First-principles data

Calculations on Rh(CH₂CHCH₂)(CO)/Rh(111) with rev-vdW-DF2 yield a shortest Rh-Rh bond length at the adsorbate/surface interface of 2.50 Å, a shortest C–Rh bond length between adsorbate and surface of 1.95 Å, a largest Rh-C bond length inside the adsorbate of 2.17 Å, a carbon–carbon bond length in the adsorbate of 1.42 Å and an internal C-O bond length of the adsorbate of 1.18 Å.